Task: estimate the SevenNet-l3i5 (machine-learned potential) result for LaAl2Ga2 [P-3m1, trigonal].
Answer: volume 23.2 Å³ per atom

Task: estimate the Buckingham (force field) result for columbite TiO2 (+1.6% [001] uniaxial strain) (remark: without LO-TO splitting).
Answer: highest zone-center phonon 841 cm⁻¹
Experimentally, unstrained TiO2 (rutile, P42/mnm) has a highest zone-centre phonon of 826 cm⁻¹ (B2g, highest Raman-active mode).

Task: estimate the DFT (PBEsol) result for ordered Ge0.75Si0.25 [P-4m2, tetragonal].
Answer: shear modulus (Hill average) 53.36 GPa, Young's modulus (Hill average) 129.2 GPa, elastic constant C11 153.4 GPa, elastic constant C12 21.70 GPa and elastic constant C13 48.17 GPa

Q: What does EAM (force field) give for FeNi2 [Cmmm, orthorhombic]?
A: The volume is 10.4 Å³ per atom.